## La3Au3Bi2AsH3 [R3]
hybrid DFT (HSE06) results
remark: doubtful: it includes the strain energy of another functional's geometry
E_form: -0.78 eV per atom